{"formula": "L10 IrTa", "xc": "DFT-PBE", "B0 [GPa]": 278}